{"compound": "LuScFe4C4", "space_group": "No. 22", "method": "DFT (PBEsol)", "formation energy per atom [eV atom⁻¹]": -0.39}
{"compound": "Mn3CuIn4", "space_group": "I4/mmm", "method": "DFT (PBEsol)", "remark": "not the ground state", "formation energy per atom [eV atom⁻¹]": 0.21}